We ran rev-vdW-DF2 on MoO₂I₂* + H* → MoO₂I* + HI* on Mo(321) (10.8 H/nm² precoverage) (surface cell area 1.11 nm²) (remark: this method missed its lab check on clean surfaces' barriers; the layer rearranges into a higher form than its reference, and a lower one may exist; the path's real top is probably higher; only an estimate, as no saddle converged; the clean surface's value is doubtful) and found that its change in transition-state energy from the clean surface, with both energies relative to the gas is 2.19 eV. When the reaction CH3OH* → CH3O* + H* on Rh(211) precovered with 1.7 hfac per nm² (1.78 nm² cell, hfac: hexafluoroacetylacetonate) is calculated with rev-vdW-DF2 (remark: this method missed its lab check on clean surfaces' barriers; the layer has a lower arrangement that the search missed; the search may have missed a lower arrangement of the layer; the clean surface's cell may differ in width), the change in transition-state energy from the clean surface, with both energies relative to the gas is 0.12 eV. We ran r2SCAN+rVV10//rev-vdW-DF2 on the splitting of adsorbed SiH₂I₂ into adsorbed SiH₂I and one I adatom on the Si-terminated (112) face of tetragonal MoSi₂ precovered with iodine at an areal density of 5.6 atoms/nm² (surface cell area 1.24 nm²) (remark: the same calculation in rev-vdW-DF2 missed its lab check on clean surfaces' barriers; the barrier may be far too high, as the path may not begin at the reactant's lowest pose; the surface itself rearranges; the layer rearranges into a higher form than its reference, and a lower one may exist; the search may have missed a lower arrangement of the layer; it binds differently on the clean surface) and found that its change in transition-state energy from the clean surface, with both energies relative to the gas is 1.28 eV. When Ir(hfac)(CO)₂* → Ir(CF₃C(O)CC(CF₃)O)(CO)₂* + H* on Ir(211) with 2.2 Si atoms nm⁻² preadsorbed (1.82 nm² cell, hfac: hexafluoroacetylacetonate) is calculated with rev-vdW-DF2 (remark: this method missed its lab check on clean surfaces' barriers; it binds differently on the clean surface), the change in transition-state energy from the clean surface, with both energies relative to the gas is -0.07 eV. We ran optB88-vdW//rev-vdW-DF2 on the reaction Ni(CH2CHCH2)(Cp)* → Ni(CH2CHCH)(Cp)* + H* on Ni/Si-terminated NiSi(111) precovered with 5.2 Cl per nm² (1.16 nm² cell) (remark: the same calculation in rev-vdW-DF2 missed its lab check on clean surfaces' barriers; the layer rearranges into a higher form than its reference, and a lower one may exist; the search may have missed a lower arrangement of the layer; the barrier may be too low, as DFT didn't follow the whole path; it binds differently on the clean surface) and found that its change in transition-state energy from the clean surface, with both energies relative to the gas is 0.52 eV. We ran r2SCAN+rVV10//rev-vdW-DF2 on the reaction Ru(PhEt)(chd)* → Ru(chd)* + PhEt* on Ru(0001) precovered with 3.8 NH per nm² (1.59 nm² cell, PhEt: ethylbenzene, chd: 1,3-cyclohexadiene) (remark: the same calculation in rev-vdW-DF2 missed its lab check on clean surfaces' barriers; the clean surface's value is doubtful) and found that its change in transition-state energy from the clean surface, with both energies relative to the gas is 0.40 eV. When MoOCl₄* dissociation to MoCl₄* + O* over Si-precovered, Si-terminated Mo₃Si(110) (8.9 adatoms/nm²) (surface cell area 1.35 nm²) is calculated with RPBE//rev-vdW-DF2 (remark: the surface itself rearranges; only an estimate, as no saddle converged; it binds differently on the clean surface), the change in transition-state energy from the clean surface, with both energies relative to the gas is 1.36 eV. When the cleavage of Si₂H₆* into SiH₃SiH₂* and H* on the (100) face of Co/Si-terminated CoSi predosed with 1.3 iPr-amd per square nanometre (1.56 nm² cell, iPr-amd: N,N'-diisopropylacetamidinate) is calculated with r2SCAN+rVV10//rev-vdW-DF2 (remark: the same calculation in rev-vdW-DF2 missed its lab check on clean surfaces' barriers; the slab's lower magnetic state isn't used; the clean surface's cell may differ in width), the change in transition-state energy from the clean surface, with both energies relative to the gas is 0.33 eV.